Task: estimate the PBE0-D3(BJ)//ωB97X-D3(BJ) result for the Rh(CO)⁺ + SiH3⁻ channel in the electron-impact ion-pair dissociation of gas-phase Rh(SiH3)(CO) (remark: not checked against measurements).
Answer: 0 K thermochemical limit for the reaction 9.29 eV

Q: What does optB88-vdW//rev-vdW-DF2 give for the reaction Ir(EtCp)* + O* → Ir(cyclo[C(CHCH3)CHCHCHCH])* + OH* on Ir(211) (remark: this method puts whole depositions too far uphill)?
A: The reaction energy at infinite separation of the adsorbed species is -0.51 eV.